Computed values

We ran HSE06 ΔSCF on r²SCAN+rVV10 geometries on a surface Hf atom (bonded to 4 O and 2 F, and to O of the adsorbate; 1.0 Å below the adsorbate-free surface's top heavy atom) beside intact adsorbed MeOH on (001) facet of monoclinic-phase HfO2, fluorinated to 7.6 bridging F per nm² (θ = 0.95 nm⁻²) (remark: its lab check passed, but had no case like this; one of several forms of this termination; the surface is metastable, as it has a lower form; less sure for a transition metal in a compound) and found that its Hf 4f7/2 binding energy shift relative to the substrate peak is 0.16 eV.